Calculations on CdHgSnGeAs4 (space group I-4) with WC (remark: doubtful: it includes the strain energy of another functional's geometry) yield a ΔE_mix vs. I-42m Cd2SnGeAs4 and I-42m Hg2SnGeAs4 of 0.796 meV/atom.